compound; space group; system; method; remark; result
Al3Ti; I4/mmm; substitutional indium on the aluminum site (site 3 of 5), 4.17% In; r2SCAN meta-GGA; -; "lattice parameter a 3.875 Å; c 33.74 Å; doped-site bond distance d_avg, averaged over the 12 nearest neighbours 2.871 Å; ΔV/V (per-atom volumes) 1.517 %"
ZnCaGe; P31m; neutral zinc on the germanium site (3-fold site), 27-atom cell; DFT-LDA; -; electronic DOS in a window of about ±0.4 eV centered on the Fermi energy 0.256 states/eV per atom
In5Cu; I4/mcm; substitutional iron on the copper site, 1 in 4; HSE06 hybrid DFT; doubtful; electronic DOS in a window of about ±0.4 eV centered on the Fermi energy 0.286 states/eV per atom
Al4Co3Mn(110); P4/mmm; 4.0 Å film; DFT (PBEsol); -; "⟨d_NN⟩ 2.448 Å; film thickness measured between the outermost atomic centers 2.347 Å; min. internuclear distance 2.414 Å"
InZnY2; P4/mmm; -; r2SCAN meta-GGA; -; ΔH_f -0.53 eV/atom
GaIn2Sb3; P21; neutral indium vacancy (site 2 of 2), 24-atom cell, from the pure elements; r2SCAN+D3(BJ); doubtful: it includes the strain energy of another functional's geometry; formation energy 2.78 eV
PtBaGe3; I4mm; -; HSE06 hybrid DFT; doubtful: it includes the strain energy of another functional's geometry; ΔH_f -0.69 eV/atom
Rh7W; Fm-3m; neutral tungsten on the rhodium site (next to 12 Rh), 32-atom cell; r2SCAN+rVV10; -; electronic DOS in a window of about ±0.4 eV centered on the Fermi energy 0.974 states/eV per atom
NiO; R-3m; substitutional calcium on the nickel site, 1 in 14; DFT (PBEsol); -; "lattice parameter a 2.946 Å; c 7.188 Å; doped-site bond distance d_avg, averaged over the 6 nearest neighbours 2.238 Å; ΔV/V (per-atom volumes) 2.982 %"
Ti2ZrHfS8; P-1; -; r2SCAN+D3(BJ); doubtful; electron effective mass m* 0.63 m₀
SnNi6Se2(100); I4mm; 5.5 Å film; HSE06 hybrid DFT; doubtful: it includes the strain energy of another functional's geometry; surface energy γ 1.20 J m-2
Hg2MgSe2S; P1; -; r2SCAN+rVV10+SOC; -; average volume per atom 26.6 Å³/atom
Rb2LiAlH6; P-3m1; -; r2SCAN meta-GGA; -; "computed maximum gap around the Fermi energy 3.076 eV; computed E_LUMO − E_HOMO 3.076 eV"
IrPt; P4/nmm; (100) surface, 9.6 Å film; HSE06 hybrid DFT; doubtful: it includes the strain energy of another functional's geometry; surface energy γ 2.71 J m-2
L12 Pd3Y(111); -; 9.4 Å film; DFT (PBEsol); -; electronic DOS in a window of about ±0.2 eV centered on the Fermi energy 0.506 states/eV per atom
Y4AsSe3; Pm-3m; Te substituting for Se, 1 in 12; DFT (PBEsol); -; ΔE_sub 1.22 eV